Computed values

crystal & system & method & remark & result \\
\hline
clean m-HfO$_2$($\bar{1}$11) & surface Hf atom (bonded to 6 O, and to N of the adsorbate; 0.9 Å below the adsorbate-free surface's top heavy atom; one of 3 alike) beside the adsorbed product of the step HfCp(NMe2)3 → Hf(C5H5)(NMe2)2* + NMe2*, at a coverage of 0.76/nm² & HSE06 ΔSCF on r2SCAN+rVV10 geometries & its lab check passed, but had no case like this; its calibration, in a metal, may not carry over; the product may have lower forms; less sure for a transition metal in a compound & hafnium 4f7/2 ionisation energy referred to the adsorbate-free surface's vacuum level after calibration against a single measured line 21.45 eV \\
underdense amorphous InGaZnO$_4$ of density 5.24 g/cm³ & In atom (neighbours O at 2.07, 2.11, 2.16, 2.16 and 2.21 Å; nearest metal Ga at 2.99 Å; 7.29 Å from the defect) at an O vacancy holding one H (charge 0; as H on metal; the missing O was bonded to 1 In, 1 Ga and 1 Zn; nearest metals Ga at 1.7 Å, Zn at 1.9 Å, Zn at 2.9 Å, In at 3.1 Å and In at 3.6 Å) & LAK on r2SCAN geometries & a learned potential made the glass; it may ionize in a larger cell & atomic s spin population ρ$_s$ in the PAW sphere 0.004 electrons; p spin population ρ$_p$ inside the atom's PAW sphere 0.000 electrons; d component of the site-projected spin magnetisation (PAW sphere) 0.000 electrons \\
gas-phase dissociative electron attachment e⁻ + BMeBr → BMe + Br⁻ & - & CCSD(T)//ωB97X-D3(BJ) & not checked against measurements & reaction threshold energy from thermochemistry at 0 K -0.12 eV \\
fluorinated α-Al2O3(0001), with 15.3 F per nm² & ligand transfer F* + HCl → Cl* + HF, which hands Cl to a top Al atom (originally bonded to 3 O and 3 F), 1.37 nm² cell & r2SCAN+rVV10 & - & TS Bader partial charge on the reacting Al atom 2.58 e; TS Bader partial charge on the reacting F atom -0.78 e; TS Bader partial charge on the reacting H atom 0.69 e; TS Bader partial charge on the reacting Cl atom -0.73 e \\